Calculated properties

[r2SCAN+rVV10] tetragonal NaCuIn2S4 in I-42m, face: (0 0 1) (remark: with most of the surface rearranged): Wulff-averaged surface energy = 0.57 J/m², particle flatness (Wulff model) = 1.28, elongation of the Wulff shape = 1, sphericity of the Wulff shape = 0.91, nanoparticle formation energy (size 5 nm) = -0.704 eV per atom, proportion of the equilibrium crystal habit covered by {001} faces = 11 %